Formula & Space group & Case & Method & Remark & Result & experimental value \\
\hline
h-tungstic oxide & P6/mmm, hexagonal & - & LAK & doubtful & hole conductivity effective mass (directional harmonic mean) 1.818 m₀ & - \\
HfFeRhTl & F-43m, cubic & - & r2SCAN & - & elastic modulus C44 101.1 GPa; Poisson's ratio from the Hill-averaged bulk and shear moduli 0.298; longitudinal wave velocity of the polycrystalline aggregate 4.621 km s⁻¹; transverse wave speed c_T in a polycrystalline solid 2.477 km s⁻¹; Debye temperature from elastic constants 326.2 K & - \\
Ni4Pd3In3 & P2/m, monoclinic & - & MACE-MPA-0 (machine-learned potential) & - & compression modulus 107 GPa & - \\
Sn4TiSe8Te2 & P3m1, trigonal & - & v2-sregTM & - & calculated VBM–CBM gap 0.00 eV & - \\
Sc4RuNi & I422, tetragonal & at 4 GPa & HSE06 & - & average volume per atom 18.7 Å³ per atom & - \\
SnMo3S2Se6 & P-6m2, hexagonal & - & GFN1-xTB (tight binding) & doubtful: it relaxed to a cell whose proportions differ from the given one's by over 8% & calculated smallest valence-to-conduction band gap at the same k-point 0.653 eV & - \\
Y4Co3Zn & Pmm2 & +1% biaxial strain in the (010) plane, other dimensions held & PBEsol & - & average nearest-neighbour interatomic distance 2.598 Å; shortest Y nearest-neighbour distance 2.782 Å; longest Y–neighbour distance in the first coordination sphere 3.222 Å & - \\
CaMgPb2P4 & Ama2, orthorhombic & - & MACE-MPA-0 (machine-learned potential) & - & transverse wave speed c_T in a polycrystalline solid 1.015 km s⁻¹; Debye temperature from elastic constants 111.3 K & - \\
Mg4PdPt2 & R-3m & - & WC & - & D(E) averaged from about 0.2 eV below to about 0.2 eV above E_F 0.320 states/eV per atom & - \\
Fe3As & P63/mmc, hexagonal & spins parallel & PBEsol & - & net magnetic moment μ 1.50 Bohr magnetons per atom & - \\
Rb2N2F & C2/m, monoclinic & +1.2% shear strain between [001] and [010] & PBEsol & - & D(E) averaged from about 0.2 eV below to about 0.2 eV above E_F 0.477 states/eV per atom; energy relative to the unstrained structure 0.120 meV/atom; shearing stress (τ) 0.152 GPa & - \\
Tl2AgSb & Amm2 & at 0.5 GPa & r2SCAN & - & lattice parameter a 4.757 Å; length of lattice vector b 5.931 Å; lattice parameter c 8.143 Å; density 9.228 g/cm^3; average nearest-neighbour interatomic distance 2.883 Å; shortest Sb nearest-neighbour distance 2.752 Å & - \\
ScBiS3 & R3c, rhombohedral & -1% biaxial strain in the (0001) plane & HSE06 & doubtful: two programs disagree under PBEsol & hole conductivity effective mass (directional harmonic mean) 0.940 m₀ & - \\
Fe2Mn & Immm & - & MACE-MPA-0 (machine-learned potential) & not the ground state & compression modulus 128 GPa & - \\
CdHg3STe3 & Amm2, orthorhombic & -1% biaxial strain in the (001) plane & Stillinger-Weber (force field) & - & average volume per atom 31.1 Å³ per atom & - \\
Hg3ZnSTe3 & R3m, rhombohedral & - & TPSSh & - & calculated VBM–CBM gap 0.48 eV & - \\
K2TaSBr5 & I4mm, tetragonal & - & r2SCAN & doubtful & hole conductivity effective mass (directional harmonic mean) 1.207 m₀ & - \\
BaB2GeO6 & R-3, rhombohedral & - & r2SCAN & doubtful: two programs disagree under PBEsol & electron band mass 1.18 m₀ & - \\
HNiOCl & Cm, monoclinic & spins parallel & HSE06 & - & max. atomic spin moment m_s 1.682 Bohr magnetons & - \\
Zr2Co2GeSb & I-42d, tetragonal & - & SOGGA11 & doubtful: it includes the strain energy of another functional's geometry & formation enthalpy -0.80 eV/atom & - \\
RbNa2MnO4 & I-4, tetragonal & - & HSE06 & doubtful & electron band mass 2.38 m₀ & - \\
Hf4TiBN4 & I4/m, tetragonal & - & revTPSS & - & average volume per atom 11.5 Å³ per atom & - \\
hexagonal close-packed nickel & - & - & PBEsol & - & net magnetic moment μ 0.64 Bohr magnetons per atom & Ni (Fm-3m): saturation moment per atom = 0.6 μB (bulk value) \\
Mg2Cd3S5 & I-4m2, tetragonal & on the lattice of Mg2Cd3Se5 & CHGNet 0.3.0 (machine-learned potential) & - & compression modulus 31 GPa & - \\